{"compound": "SiC (silicon carbide)", "space_group": "Cm, #8", "system": "neutral V_{Si} defect (site 5 of 5), 30-atom host supercell", "method": "r2SCAN", "average nearest-neighbor outward relaxation at the defect site [Å]": 0.198, "maximum host-atom displacement [Å]": 0.795}
{"compound": "SnMg2GeO6", "space_group": "R3, #146", "system": "neutral V_{Ge} defect, 40-atom host supercell", "method": "PBEsol", "average nearest-neighbor outward relaxation at the defect site [Å]": 0.232, "maximum host-atom displacement [Å]": 0.282}
{"compound": "ilmenite magnesium titanate", "system": "neutral Ti_{Mg} defect, 40-atom host supercell", "method": "PBEsol", "average nearest-neighbor outward relaxation at the defect site [Å]": -0.065, "maximum host-atom displacement [Å]": 0.084}
{"compound": "eta2-CuAl", "system": "neutral V_{Cu} defect (site 2 of 3), 30-atom host supercell", "method": "PBE", "average nearest-neighbor outward relaxation at the defect site [Å]": -0.046, "maximum host-atom displacement [Å]": 0.268}
{"compound": "antifluorite lithium oxide", "system": "neutral V_{Li} defect, 24-atom host supercell", "method": "PBEsol", "average nearest-neighbor outward relaxation at the defect site [Å]": 0.087, "maximum host-atom displacement [Å]": 0.191}
{"compound": "BiRb3", "space_group": "P63/mmc, #194", "system": "neutral V_{Rb} defect (11-fold site), 24-atom host supercell", "method": "PBE", "average nearest-neighbor outward relaxation at the defect site [Å]": -0.151, "maximum host-atom displacement [Å]": 0.495}
{"compound": "MoRe2O9", "space_group": "Cmmm, #65", "system": "neutral Mo_{Re} defect, 24-atom host supercell", "method": "PBE", "average nearest-neighbor outward relaxation at the defect site [Å]": 0.022, "maximum host-atom displacement [Å]": 0.024}
{"compound": "SnSiO4", "space_group": "Cmmm, #65", "system": "neutral V_{O} defect (3-fold site), 24-atom host supercell", "method": "PBE", "remark": "doubtful: the result may have an error that comes from the set-up or the analysis", "average nearest-neighbor outward relaxation at the defect site [Å]": 0.136}
{"compound": "PdPt3Si2", "space_group": "Amm2, #38", "system": "neutral V_{Pd} defect (site 1 of 2), 36-atom host supercell", "method": "PBEsol", "average nearest-neighbor outward relaxation at the defect site [Å]": -0.013, "maximum host-atom displacement [Å]": 0.099}
{"compound": "PdFeV2", "space_group": "P4/mmm, #123", "system": "neutral vanadium-on-Fe antisite defect, 32-atom host supercell", "method": "PBE", "average nearest-neighbor outward relaxation at the defect site [Å]": 0.044, "maximum host-atom displacement [Å]": 0.136}
{"compound": "MgCuAl2", "space_group": "Cmcm", "system": "neutral Mg-on-Cu antisite, 32-atom cell", "method": "r2SCAN", "average nearest-neighbor outward relaxation at the defect site [Å]": 0.152, "maximum host-atom displacement [Å]": 0.203}
{"compound": "Al5ScN6", "space_group": "R3, #146", "system": "neutral V_{Al} defect (site 2 of 3), 24-atom host supercell", "method": "r2SCAN", "average nearest-neighbor outward relaxation at the defect site [Å]": 0.286, "maximum host-atom displacement [Å]": 0.316}
{"compound": "In5P2As3", "space_group": "Cm", "system": "neutral In-on-As antisite (site 3 of 3), 30-atom cell", "method": "PBEsol", "average nearest-neighbor outward relaxation at the defect site [Å]": 0.115, "maximum host-atom displacement [Å]": 0.236}
{"compound": "ZrHfCN", "space_group": "P3m1, #156", "system": "neutral V_{N} defect, 36-atom host supercell", "method": "r2SCAN", "average nearest-neighbor outward relaxation at the defect site [Å]": 0.064, "maximum host-atom displacement [Å]": 0.137}
{"compound": "Nb4TaHfN6", "space_group": "Pm, #6", "system": "neutral V_{N} defect (next to 1 Hf, 3 Nb and 2 Ta), 24-atom host supercell", "method": "r2SCAN", "average nearest-neighbor outward relaxation at the defect site [Å]": 0.006, "maximum host-atom displacement [Å]": 0.042}
{"compound": "MoSi2C3", "space_group": "P3m1, #156", "system": "neutral V_{Si} defect (site 4 of 4), 48-atom host supercell", "method": "PBEsol", "average nearest-neighbor outward relaxation at the defect site [Å]": 0.168, "maximum host-atom displacement [Å]": 0.205}
{"compound": "In2Li2SeS3", "space_group": "C2, #5", "system": "neutral Se_{S} defect (site 2 of 2), 48-atom host supercell", "method": "r2SCAN", "average nearest-neighbor outward relaxation at the defect site [Å]": 0.091, "maximum host-atom displacement [Å]": 0.137}
{"compound": "Al7P2As5", "space_group": "R3m", "system": "neutral Al vacancy (site 4 of 7), 56-atom cell", "method": "r2SCAN", "average nearest-neighbor outward relaxation at the defect site [Å]": 0.010, "maximum host-atom displacement [Å]": 0.078}
{"compound": "AlCdBaSi2", "space_group": "P3m1, #156", "system": "neutral V_{Al} defect, 30-atom host supercell", "method": "PBE", "average nearest-neighbor outward relaxation at the defect site [Å]": -0.785, "maximum host-atom displacement [Å]": 2.770}
{"compound": "Al2Pd3", "space_group": "I4/mmm", "system": "neutral Al vacancy, 25-atom cell", "method": "r2SCAN", "average nearest-neighbor outward relaxation at the defect site [Å]": -0.032, "maximum host-atom displacement [Å]": 0.069}
{"compound": "NbTa3O10", "space_group": "Amm2, #38", "system": "neutral V_{O} defect (site 1 of 6), 28-atom host supercell", "method": "PBE", "average nearest-neighbor outward relaxation at the defect site [Å]": -0.164, "maximum host-atom displacement [Å]": 0.191}
{"compound": "AuSb2", "space_group": "Pa-3", "system": "neutral Au-on-Sb antisite, 24-atom cell", "method": "PBE", "average nearest-neighbor outward relaxation at the defect site [Å]": -0.031, "maximum host-atom displacement [Å]": 0.248}
{"compound": "HfSi4C5", "space_group": "I-4, #82", "system": "neutral V_{C} defect (next to 4 Si), 40-atom host supercell", "method": "r2SCAN", "remark": "doubtful", "average nearest-neighbor outward relaxation at the defect site [Å]": 0.110}
{"compound": "Pd3Co", "space_group": "Pm-3m, #221", "system": "neutral V_{Co} defect, 32-atom host supercell", "method": "PBE", "average nearest-neighbor outward relaxation at the defect site [Å]": 0.002, "maximum host-atom displacement [Å]": 0.004}
{"compound": "chalcopyrite copper indium diselenide", "system": "neutral V_{In} defect, 32-atom host supercell", "method": "PBE", "average nearest-neighbor outward relaxation at the defect site [Å]": -0.152, "maximum host-atom displacement [Å]": 0.169}
{"compound": "Cd2SSe", "space_group": "P3m1, #156", "system": "neutral V_{Cd} defect (next to 3 S and 1 Se), 36-atom host supercell", "method": "PBEsol", "average nearest-neighbor outward relaxation at the defect site [Å]": -0.118, "maximum host-atom displacement [Å]": 0.289}
{"compound": "SnGeSi6", "space_group": "R3m, #160", "system": "neutral V_{Ge} defect, 32-atom host supercell", "method": "r2SCAN", "average nearest-neighbor outward relaxation at the defect site [Å]": -0.369, "maximum host-atom displacement [Å]": 1.222}
{"compound": "Ti2WHfO8", "space_group": "Cmm2, #35", "system": "neutral V_{Ti} defect (site 2 of 2), 24-atom host supercell", "method": "PBEsol", "average nearest-neighbor outward relaxation at the defect site [Å]": 0.158, "maximum host-atom displacement [Å]": 0.247}
{"compound": "Zr3HfSi4S4", "space_group": "I4mm, #107", "system": "neutral V_{Zr} defect (site 2 of 2), 24-atom host supercell", "method": "r2SCAN", "average nearest-neighbor outward relaxation at the defect site [Å]": -0.003, "maximum host-atom displacement [Å]": 0.124}
{"compound": "Hf2ZrBa3O9", "space_group": "P4/mmm, #123", "system": "neutral V_{Hf} defect, 30-atom host supercell", "method": "PBEsol", "average nearest-neighbor outward relaxation at the defect site [Å]": 0.078, "maximum host-atom displacement [Å]": 0.151}
{"compound": "Al4CuRu", "space_group": "P4/mmm, #123", "system": "neutral V_{Cu} defect, 24-atom host supercell", "method": "PBEsol", "average nearest-neighbor outward relaxation at the defect site [Å]": -0.040, "maximum host-atom displacement [Å]": 0.062}
{"compound": "Nb6BC3", "space_group": "C2, #5", "system": "neutral V_{C} defect (next to 1 B), 30-atom host supercell", "method": "r2SCAN", "average nearest-neighbor outward relaxation at the defect site [Å]": -0.023, "maximum host-atom displacement [Å]": 0.085}